Computed values

Task: estimate the DFT (PBEsol) result for a (110)-oriented surface of thortveitite (Sc2Si2O7) (t_film = 15.2 Å).
Answer: ionization potential (IP) 7.2 eV